DFT results

Fd-3m Lu2Ti2O7 (100) with a P63/mmc Hf (10-10) overlayer / r2SCAN+rVV10 / minimum interfacial distance: 2.05 Å / interfacial dipole energy: -1.28 eV
S in place of Si at the interface of PtSi(110) on Si(111), 0.65×10¹⁴ per cm² / r2SCAN (remark: another sort of site lies lower; an idealized interface; this method failed its lab check) / E(impurity at interface) − E(impurity in bulk Si): -2.05 eV / E_seg (relative to bulk PtSi): -2.47 eV / ΔΦBn (doped − undoped): -0.06 eV
Fd-3m SrPd2 (111) on top of R-3 ZnGeO3 (0001) / r2SCAN+rVV10 with HSE06 band edges (remark: this method failed a lab check: a barrier's change between two metals on one substrate) / Schottky barrier height for electrons: 0.12 eV / Schottky barrier height for holes: 4.34 eV
HgxMg1−xTe (x = 0.3125)/CdTe heterostructure on a (001) CdTe substrate / HSE06 with spin–orbit coupling / conduction band offset (CdTe relative to Hg0.3125Mg0.6875Te): -0.083 eV / valence band offset (Hg0.3125Mg0.6875Te relative to CdTe): -0.219 eV / calculated band gap Eg of Hg0.3125Mg0.6875Te: 1.568 eV / calculated band gap Eg of CdTe: 1.266 eV
AlxGa1−xP (x = 0.1875)/InxGa1−xP (x = 0.25) heterostructure on a (001) GaP substrate / HSE06 with spin–orbit coupling / conduction band offset (In0.25Ga0.75P relative to Al0.1875Ga0.8125P): 0.029 eV / valence band offset (Al0.1875Ga0.8125P relative to In0.25Ga0.75P): -0.240 eV / calculated band gap Eg of Al0.1875Ga0.8125P: 2.233 eV / calculated band gap Eg of In0.25Ga0.75P: 2.022 eV
c-BN (001)/Pt3Zn interface / r2SCAN with HSE06 band edges (remark: this method failed its lab check) / Schottky barrier height for electrons: 3.91 eV / Schottky barrier height for holes: 1.87 eV
Pd (111)/SnO2 (100) (rutile structure) stack / r2SCAN+rVV10 / equilibrium interfacial distance d0: 1.69 Å
P63mc AlN (11-20) with a P31c Si3N4 (10-10) overlayer / r2SCAN+rVV10 / separation work: 2.46 J/m2 / minimum interfacial distance: 1.55 Å / interfacial dipole energy: 2.09 eV
Re on top of a-HfO2 / r2SCAN (remark: a learned potential made the glass) / vacuum work function of the separated metal slab: 4.535 eV / W_sep (unrelaxed): 2.773 J/m2
I4/mcm Ta5Si3(110) on P6/mmm YCu5(0001) / r2SCAN+rVV10 / separation work: 3.70 J/m2 / minimum interfacial distance: 2.35 Å / contact potential: -0.50 eV
P63mc MgTe (10-10)/P42/mnm TiO2 (100) stack / r2SCAN+rVV10 with HSE06 band edges / valence band offset (MgTe relative to TiO2): 2.37 eV / conduction band offset (MgTe relative to TiO2): 2.10 eV
LaInO3/BaSnO3 heterostructure on a (001) LaInO3 substrate / a dielectric-dependent hybrid with spin–orbit coupling (remark: this method failed a lab check: barrier for electrons) / conduction band offset (BaSnO3 relative to LaInO3): -2.290 eV [observed: the interface of BaSnO3 with LaInO3 (perovskite): conduction band offset = 1.6 eV (in size, approximate)]
c-BN (001)/YZn interface / r2SCAN / energy per unit interface area: 1.95 J/m2
crystalline Mo3Pd on top of a-HfSiO4, with 2 O/nm² at the interface / r2SCAN with HSE06 band edges (remark: a learned potential made the glass; doubtful) / Schottky barrier height for holes: 4.10 eV
P-1 HfZrO4(101) [baddeleyite (-101)] on P63/mmc BN(0001) / r2SCAN+rVV10 with HSE06 band edges / valence band offset (HfZrO4 relative to BN): -1.16 eV / conduction band offset (HfZrO4 relative to BN): -1.31 eV
Cu (111)/Si3N4 (0001) (α-silicon nitride structure) stack / r2SCAN+rVV10 / equilibrium interfacial distance d0: 1.65 Å
InxGa1−xP (x = 0.3125)/In0.0625Ga0.9375As0.4375P0.5625 heterostructure on a (001) GaAs substrate / HSE06 with spin–orbit coupling / conduction band offset (In0.0625Ga0.9375As0.4375P0.5625 relative to In0.3125Ga0.6875P): -0.034 eV / valence band offset (In0.3125Ga0.6875P relative to In0.0625Ga0.9375As0.4375P0.5625): -0.226 eV / calculated band gap Eg of In0.3125Ga0.6875P: 1.960 eV / calculated band gap Eg of In0.0625Ga0.9375As0.4375P0.5625: 1.701 eV
I4/mcm Ni2B (101) on top of Cc BiScO3 (010) / r2SCAN+rVV10 with HSE06 band edges (remark: this method failed a lab check: a barrier's change between two metals on one substrate) / Schottky barrier height for electrons: 1.09 eV / Schottky barrier height for holes: 2.50 eV
oxygen at an interfacial interstitial position in the NiSi2(001)/Si(001) contact, 1.69×10¹⁴ per cm² / r2SCAN (remark: a lone dopant may differ; an idealized interface; this method failed its lab check) / E(impurity at interface) − E(impurity in bulk Si): -0.23 eV / E_seg (relative to bulk NiSi2): -1.67 eV / partitioning energy (bulk NiSi2 minus bulk Si): 1.44 eV / ΔΦBn (doped − undoped): 0.03 eV
I-42d CuAlTe2 (110)/F-43m GaSb (110) stack / r2SCAN+rVV10 with HSE06 band edges / valence band offset (CuAlTe2 relative to GaSb): -0.70 eV
P21/c As2S3 (010) with a P-6m2 NbN (10-11) overlayer / r2SCAN+rVV10 (remark: this method failed a lab check: work of separation) / separation work: 2.87 J/m2
R3m MoS2 (0001)/P63/mmc K3P (0001) stack / r2SCAN+rVV10 with HSE06 band edges / valence band offset (MoS2 relative to K3P): -0.62 eV / conduction band offset (MoS2 relative to K3P): -0.08 eV
P63mc CdSe (10-10)/P42/mnm SnO2 (110) stack / r2SCAN+rVV10 with HSE06 band edges / valence band offset (CdSe relative to SnO2): 2.02 eV / conduction band offset (CdSe relative to SnO2): 0.62 eV
vertical antimonene/TeO2 heterostructure of monolayers / r2SCAN+rVV10 / binding energy between the layers: 12.84 meV Å⁻² / interlayer distance d: 3.315 Å / interface dipole potential step: 0.063 eV
Fm-3m ZrO2 (111)/P21 Te2O5 (10-1) stack / r2SCAN+rVV10 with HSE06 band edges / valence band offset (ZrO2 relative to Te2O5): 0.01 eV / conduction band offset (ZrO2 relative to Te2O5): 1.67 eV
R3m MoS2 (0001) with a P42/n Zr3Ge (110) overlayer / r2SCAN+rVV10 (remark: this method failed a lab check: work of separation) / separation work: 2.58 J/m2
R-3m SrUO4 (01-12) with a R-3 YI3 (0001) overlayer / r2SCAN+rVV10 / separation work: 0.25 J/m2 / minimum interfacial distance: 3.23 Å / interfacial dipole energy: -0.20 eV
Ga2AsP (001)/Sr interface / r2SCAN with HSE06 band edges (remark: this method failed a lab check: a barrier's change between two contacts on one III–V crystal; this method failed a lab check: a barrier's change between two nitrides or other such compounds on Si or Ge) / Schottky barrier height for electrons: 0.76 eV / Schottky barrier height for holes: 1.05 eV
P-3m1 La2O3(0001) on Fm-3m VN(100) / r2SCAN+rVV10 (remark: this method missed its lab check) / high-frequency relative permittivity ε∞ of the film normal to the interface: 4.42
Ni(111) on Ti-ended CaTiO3(010) (orthorhombic perovskite structure) / r2SCAN+rVV10 with HSE06 band edges / Schottky barrier height for electrons: 0.60 eV
Re(0001) on AlN(10−10) (wurtzite structure) / r2SCAN+rVV10 with HSE06 band edges / Schottky barrier height for electrons: 2.94 eV
AlSb/InxGa1−xSb (x = 0.0625) heterostructure on a (110) GaSb substrate / HSE06 with spin–orbit coupling / conduction band offset (In0.0625Ga0.9375Sb relative to AlSb): -0.470 eV / valence band offset (AlSb relative to In0.0625Ga0.9375Sb): -0.453 eV / calculated band gap Eg of AlSb: 1.433 eV / calculated band gap Eg of In0.0625Ga0.9375Sb: 0.510 eV